| compound | symmetry | case | theory | remark | result |
|---|---|---|---|---|---|
| β-NbPt₃ | - | biaxial ε∥ = -1.2%, (010) plane | PBEsol | - | density of states within about 0.4 eV of the Fermi energy 0.510 states/eV per atom; strain energy per atom 7.290 meV/atom; average of the two in-plane principal stresses (tension taken as positive) -6.309 GPa |
| 4Hb-tantalum diselenide | #194 | under uniaxial strain of -2.4% in the [112̄0] direction, other dimensions fixed | r²SCAN+D3(BJ) | - | density of states within about 0.4 eV of the Fermi energy 0.516 states/eV per atom; strain energy per atom 6.741 meV/atom; longitudinal stress in uniaxial tension (+) or compression (−) -3.949 GPa |
| Sc₂MnZn | #65 | 120° spiral magnetic order | PBEsol | - | density of states within about 0.4 eV of the Fermi energy 1.262 states/eV per atom; highest spin moment of any atom 1.312 Bohr magnetons; energy difference ΔE with respect to the FM-initialised solution 72.34 meV per Mn atom |
| Pd9SnPb2 | P-3m1 | - | LDA | - | density of states within about 0.4 eV of the Fermi energy 0.469 states/eV per atom |
| NbMoSe₄ | #160 | - | r²SCAN+rVV10 | - | density of states within about 0.4 eV of the Fermi energy 0.378 states/eV per atom |
| WTiSSe₂Te | #156 | - | r²SCAN+rVV10 | - | density of states within about 0.4 eV of the Fermi energy 0.382 states/eV per atom |
| Cs2NaRuC6N6 | Fm-3m | - | PBEsol | - | density of states within about 0.4 eV of the Fermi energy 0.351 states/eV per atom; spin polarization near the Fermi level -44.72 %; highest spin moment of any atom 0.646 Bohr magnetons |
| Nb₂MoAl | #221 | - | LDA | - | density of states within about 0.4 eV of the Fermi energy 0.814 states/eV per atom |
| Hf4TiNbN6 | P3m1 | - | PBEsol | - | density of states within about 0.4 eV of the Fermi energy 0.332 states/eV per atom |
| Sr2HfZrP4 | P2/m | P2/m order with 46% unlike pairs | PBEsol | - | density of states within about 0.4 eV of the Fermi energy 0.175 states/eV per atom |
| InSb | Pmna | - | N12 | - | density of states within about 0.4 eV of the Fermi energy 0.501 states/eV per atom |
| Nb₂Sn₃Ge | #43 | - | r²SCAN | - | density of states within about 0.4 eV of the Fermi energy 0.488 states/eV per atom |
| BaPd₄O₈ | #166 | with the lattice vectors of BaNi₄O₈ | r²SCAN-L | doubtful: the cells may differ in a second way, such as a distortion that only some of them made, so their differences needn't come from the stated change | density of states within about 0.4 eV of the Fermi energy 0.662 states/eV per atom |
| Ta₈Nb₂Pd | #12 | under uniaxial strain of +1.6% in the [010] direction, other dimensions fixed | EV93 | - | density of states within about 0.4 eV of the Fermi energy 0.989 states/eV per atom |
| Ta2MnPd9 | I4/mmm | I4/mmm order with 56% unlike pairs | PBEsol | - | density of states within about 0.4 eV of the Fermi energy 0.469 states/eV per atom; spin polarization near the Fermi level 0.63 %; highest spin moment of any atom 4.195 Bohr magnetons; energy relative to the P4/mmm ordering -8.348 meV/atom |
| Co₃PtSe₄S₄ | #12 | - | MS-PBEl | - | density of states within about 0.4 eV of the Fermi energy 0.488 states/eV per atom |